Simulation summary

crystal  method  result
Au overlayer on Ir(111) (+2% applied strain)  Ours   (PBE)  normalized first moment of the d-projected DOS -3.66 eV; minimum site-exchange energy with the second layer 1.49 eV; deviation of OH above the scaling line 0.14 eV; overpotential for ORR 0.802 V
Pt/Ru(0001) under −2% strain at 285 °C  RPBE  normalized first moment of the d-projected DOS -2.65 eV; minimum site-exchange energy with the second layer 1.01 eV; adsorption energy of CO -0.662 eV
Pt3In/Re/Ir(111) at +2% strain, 50 °C  Ours   (PBE)  normalized first moment of the d-projected DOS -2.91 eV; minimum site-exchange energy with the second layer 1.38 eV; adsorption energy of CO -1.05 eV; M–CO stretching frequency of atop CO 442 cm⁻¹; stretching frequency ν(C–O) for top-site CO 2042 cm⁻¹
Pt/Rh/Pd(111) slab with an applied strain of −2%  VASP (RPBE)  normalized first moment of the d-projected DOS -2.28 eV; minimum site-exchange energy with the second layer 0.19 eV; deviation of OH above the scaling line 0.16 eV; overpotential for ORR 0.556 V; hydrogen overpotential 0.11 V
Cu/Ir/Pt(111) surface  VASP (RPBE)  normalized first moment of the d-projected DOS -2.08 eV; minimum site-exchange energy with the second layer -0.02 eV; deviation of OH above the scaling line -0.57 eV; overpotential for ORR 1.89 V
Pt/Rh/Ru(0001) slab with an applied strain of −1.3%  VASP (RPBE)  normalized first moment of the d-projected DOS -2.33 eV; minimum site-exchange energy with the second layer 0.39 eV; deviation of OH above the scaling line 0.27 eV; overpotential for ORR 0.454 V; hydrogen overpotential 0.09 V
Pt overlayer on Pd(111) (−1.5% applied strain)  RPBE  normalized first moment of the d-projected DOS -2.08 eV; minimum site-exchange energy with the second layer -0.01 eV; deviation of OH above the scaling line 0.26 eV
Pd(111) surface under +1% strain at 150 °C  RPBE  normalized first moment of the d-projected DOS -1.68 eV; minimum site-exchange energy with the second layer 0.00 eV